C11H11N3O (space group P21, monoclinic); r²SCAN+rVV10 shifted to the HSE06 gap; zero-frequency electronic refractive index 1.85; ion-clamped dielectric constant 3.42; refractive index at a wavelength of 589 nm 1.94; long-wavelength birefringence 0.579; double refraction for 589 nm light 0.700; reciprocal dispersive power 11
La2CuScSe5 (space group Cmc21); r2SCAN meta-GGA; hole effective mass along a 0.31 m₀; mh* (∥ c) 1.1 m₀; hole effective mass along [010] 2.1 m₀